{"compound": "tetragonal TlCuF4", "space_group": "I4/mcm", "method": "DFT (r2SCAN)", "atomic volume [Å^3/atom]": 13.7}